At the r2SCAN on HSE06 geometries level, a Ni dopant on a Ti site in anatase titania in I41/amd (charge -1, spin 1/2, about D2d symmetry, nucleus: Ni with 6 O at 1.85 to 1.99 Å, part of the defect and with the most spin) (remark: transition-metal guests' couplings missed their lab check; much of the isotropic part may be the PAW potential's error; the orbital term is left out, and may be large) shows an isotropic ⁶¹Ni hyperfine coupling a of 66.0 MHz.